Calculated properties

| crystal | space group | system | functional | remark | result |
|---|---|---|---|---|---|
| Fe$_{4}$Ir | I4/m | uniaxially strained by +3% along [110] | r2SCAN meta-GGA | - | magnetization M 2.4 μ_B/atom |
| NiIr2 | P-3m1 | on the lattice of RuIr2 | SCAN+rVV10 | - | magnetization M 0.3 μ_B/atom |
| BaGa$_{4}$Sr | F$\bar{4}$3m | - | DFT (PBEsol) | - | V/N 23 Å³ per atom |
| GeN$_{2}$O$_{8}$Sr | C2/m | - | AM05 | - | m$_{e}$* 0.67 mₑ |
| Nb3W2 | I4/mmm | - | r²SCAN-L | - | V/N 17 Å³ per atom |
| VSnSSe3 | Cm | on the lattice of ZrSnSSe3 | r²SCAN+rVV10 | - | magnetization M 0.2 μ_B/atom |
| I$_{4}$InK$_{3}$ | I4/mmm | under uniaxial strain of +3% in the [100] direction, other dimensions fixed | DFT (PBEsol) | without LO-TO splitting | top zone-centre optical mode 112 cm^-1 |
| CsCuSe | Cmcm | uniaxially strained by -1.2% along [100] | DFT-LDA | - | lowest zone-centre optic mode frequency (negative when imaginary) 22.11 cm^-1 |
| Al$_{4}$GaP$_{5}$ | I$\bar{4}$m2 | - | DFT (PBEsol) | - | lowest zone-centre optic mode frequency (negative when imaginary) 86.38 cm^-1; mean high-frequency relative permittivity 8.735; average κ$_{L}$ at 300 K 39.31 W/(m·K); 300 K lattice thermal conductivity (LTC) transverse to the c axis 46.46 W/(m·K); average lattice thermal conductivity of the isotopically pure crystal at 300 K 39.82 W/(m·K); polarization-averaged long-wavelength refractive index 2.955 |
| BaY2O4 | Fd-3m | +0.75% biaxial strain in the (110) plane | HSE06 hybrid DFT | - | calculated lowest direct bandgap 5.216 eV |
| NaRbS | P4/nmm | lattice parameters set to CsNaS values | HSE06 hybrid DFT | - | mean nearest-neighbor separation 3.109 Å; Rb-site bond length averaged over the 9 nearest neighbours 3.612 Å |
| Pb3MgS2Se2 | R3m | - | DFT (PBEsol) | without LO-TO splitting | top zone-centre optical mode 259 cm^-1 |